the gas-phase dissociation SnCpCl3 → SnCl3 + Cp; ωB97M-V//ωB97X-D3(BJ) (remark: not checked against measurements); bond dissociation energy at 0 K: 2.20 eV
initially clean a-InGaZnO4 after O → 2 Br exchange at 3.4 O sites per nm², 1.16 nm^2 surface supercell; r2SCAN+rVV10 (remark: a rebuilt layer, which a real surface needn't reach; from a provisional projection; one patch of a glass that a learned potential made); mean ICOHP of the intact back bonds to O before the modification (surface Ga bonded to 1 Br of the added atoms): -5.82 eV; mean ICOHP of the intact back bonds to O after the modification (surface Ga bonded to 1 Br of the added atoms): -5.62 eV